Crystal	Symmetry	Case	Theory	Remark	Result
TaMo5N6	C2/m	-2.4% uniaxial strain along [010]	PBE	-	mean density of states in a window of roughly ±0.4 eV centred on EF 0.425 states/eV per atom
GaIMnTe2	P2/m, monoclinic	-	PBE+U	-	magnetic moment 0.00 μB/atom
Li3SbTe4	Pm-3m, cubic	-	PBEsol	-	mean density of states in a window of roughly ±0.2 eV centred on EF 0.583 states/eV per atom
spinel CdS4Y2	Fd-3m, cubic	+1.5% (001) biaxial strain	LDA	-	mh* (harmonic average over directions) 0.493 m₀; strain energy Es 2.396 meV/atom; mean in-plane normal stress in the tension-positive convention 1.073 GPa
Cd4MgS6Zn	P3m1, trigonal	-1.2% (10-10) biaxial strain	PBEsol	-	conduction-band effective mass 0.16 m₀
NaO10Sr2Ta3	P4/mmm, tetragonal	at the lattice parameters of NaCa2Ta3O10	B3LYP	-	calculated Eg (direct) 4.149 eV
Zr3TaAl2C2	P3m1	+1.5% uniaxial strain along [0001], other dimensions held	LAK	-	mean density of states in a window of roughly ±0.2 eV centred on EF 0.334 states/eV per atom
N3Nb2Si	P-3m1, trigonal	-3.6% (0001) biaxial strain	revPBE	-	calculated bandgap 0.00 eV
O4TiV	P2_1/c, monoclinic	-0.8% uniaxial deformation along [100]	PBE	-	volume per atom 10.3 A^3/atom
Ga5In3N8	Pm, monoclinic	+1.5% biaxial (001) strain at constant perpendicular cell length	HSE06@PBE	-	calculated bandgap 1.74 eV
Cu4In	P-6m2, hexagonal	-	PBEsol	-	mean density of states in a window of roughly ±0.2 eV centred on EF 0.283 states/eV per atom
Sn2S3Se	Pm	-	PBE+D3	doubtful	conduction-band effective mass 0.34 m₀
Hf3SiO8	Cmmm	Pmmm order	PBEsol	-	relative energy vs. Immm ordering -3.846 meV/atom
GaIn3N4	R3m, rhombohedral	-	HSE06+D3(BJ)-ATM	-	calculated Eg (direct) 0.815 eV
SeBr	Aea2	-	rev-vdW-DF2	-	conduction-band effective mass 0.68 m₀
CdHgSe4Sn	I-4, tetragonal	-	PBE	-	wavenumber of the lowest-lying optical phonon at the Brillouin zone centre (negative if imaginary) 42.43 cm^-1